DFT results

In5Ga2As3Sb4 (R3m, no. 160) was studied in PBEsol, where its formation energy equals -0.10 eV/atom.
ZrNiSi (P63mc, no. 186) was studied in PBEsol, where its lowest optical phonon at the zone centre (negative if imaginary) equals 155.1 cm⁻¹.
Ba2MgCd3Ge4 (C222, no. 21) ((001) biaxial strain, ε = +0.5%) was studied in PBEsol, where its volume equals 24.3 Å³/atom.
In2Al2AsSb3 (P-4m2, no. 115) (in the unit cell of In2Al2PSb3) was studied in HSE06 (remark: without LO-TO splitting), where its highest zone-center phonon equals 344 cm-1.
Within PBEsol, NaMgAgF6 (P312, no. 149) (remark: doubtful: a missing or small moment may come from starting with too little spin, or none) is found to have a density of states within about 0.2 eV of the Fermi level of 1.140 states/eV per atom.
CsCu3S2 (P-3m1, no. 164) was studied in r²SCAN (remark: without LO-TO splitting), where its highest zone-center phonon equals 435 cm-1.
Within HSE06, LiYPdSi (F-43m, no. 216) is found to have a computed band gap of 0.71 eV.
A15 Ti3Ir (Pm-3n) (+1.2% biaxial strain in the (001) plane) was studied in SevenNet-l3i5 (machine-learned potential), where its energy relative to the unstrained cell equals 2.118 meV/atom and its mean in-plane stress, positive in tension equals 1.804 GPa.